RbCuMnTe2 (I-4m2, no. 119)
functional: DFT (r2SCAN)
formation energy: -0.73 eV per atom

Ru9O10 (P-1, no. 2)
functional: MS0
density of states within about 0.4 eV of the Fermi level: 0.556 states/eV per atom

YInHf2O7 (Imma, no. 74), on the lattice of YInIr2O7
functional: DFT-PBEsol
shear modulus (Hill average): 94.50 GPa
Young's modulus (Hill average): 252.2 GPa
Poisson's ratio (Hill average): 0.335
longitudinal speed of sound in a polycrystal: 6.573 km/s
transverse speed of sound in a polycrystal: 3.276 km/s

Lu2WMo (P4mm)
functional: MACE-MPA-0 (machine-learned potential)
shear modulus (Hill average): 48.61 GPa
Young's modulus (Hill average): 124.7 GPa
elastic constant C11: 159.0 GPa
elastic constant C12: 40.51 GPa
elastic constant C13: 60.45 GPa
elastic constant C33: 243.4 GPa

Ca2MnBiO6 (C2/m, no. 12), -2.4% uniaxial strain along [010], other dimensions held
functional: hybrid DFT (HSE06)
net magnetic moment: 0.36 μB per atom

TiAl3-type VPt3, spins ferromagnetic
functional: DFT (r2SCAN)
computed band gap: 0.00 eV

Ni6ZnIn (P-6m2, no. 187), spins alternating (0001) planes
functional: DFT (r2SCAN)
net magnetic moment: 0.30 μB per atom

PbCd3SeTe3 (Pmm2, no. 25)
functional: HLE17
mean electron effective mass: 0.50 electron masses

Al4CO4 (Cmc21, no. 36), +1.5% uniaxial strain along [001], other dimensions held
functional: DFT (r2SCAN)
mean electron effective mass: 0.39 electron masses

Sc4PtAg3 (P4/mmm, no. 123)
functional: LAK
density of states within about 0.2 eV of the Fermi level: 0.660 states/eV per atom

CdVF6 (Fm-3m, no. 225), spins alternating (111) planes
functional: B1WC
net magnetic moment: 0.00 μB per atom

Zr4TaC3N2 (R-3m)
functional: DFT (r2SCAN)
volume: 12.3 Å³ per atom